Simulation summary

crystal	system	theory	remark	interatomic distance between the attacked and leaving silicon atoms [angstrom]	distance from the molecule-derived Cl to the attacked Si site [angstrom]	d(Cl_molecule–H_transferred) [angstrom]	d(Si_leaving–H_transferred) [angstrom]
a-SiO_x with x = 1.5 (simulation cell: Si44O66)	reaction Si-Si + HCl → Si-Cl + H-Si of one molecule with one Si-Si bond, at one 2.31 Å bond picked as typical, with the attacked Si bonded to 1 O and 3 Si, and the leaving Si to 3 O and 1 Si at angles of 105°, 111° and 116° to the bond, in the product	r2SCAN+rVV10	the glass is a bond-switching model	4.08	2.09	5.38	1.46